When W2N3 (P63/mmc) (no spin) is calculated with r²SCAN, the volume is 11.5 Å^3/atom.
We ran r²SCAN on Sn$_{5}$Pt$_{5}$Ta$_{4}$ (I-4) and found that its ρ is 12.67 g cm⁻³, its signed distance to the hull of all other phases (positive above) is -58 meV per atom and its cohesive energy E$_{c}$ is 5.99 eV atom⁻¹.
When PbSc$_{2}$C MAX phase is calculated with r²SCAN, the magnetic moment is 0.00 μ_B/atom.
When VAgF$_{6}$ (C2/m) (compare: structure) is calculated with RPBE against the same structure relaxed again, the RPBE energy relative to the lower-energy structure reported for its trial is 0.0 meV per atom.
We ran r²SCAN on antiperovskite InLa$_{3}$O (Pm-3m) and found that its ρ is 6.91 g cm⁻³, its signed distance to the hull of all other phases (positive above) is -64 meV per atom, its cohesive energy E$_{c}$ is 5.00 eV atom⁻¹ and its density of states at the Fermi energy is 0.53 per eV per atom.
When Sn$_{4}$Cu$_{5}$ (Imm2) is calculated with r²SCAN, the bulk modulus is 95 GPa.
When NiHf$_{2}$Sb$_{2}$ (I-42d) is calculated with r2SCAN+rVV10, the bulk modulus is 126 GPa.
When the (10-1) surface of ZrAs2O7 (P21) is calculated with r²SCAN, the ionization energy is 8.79 eV.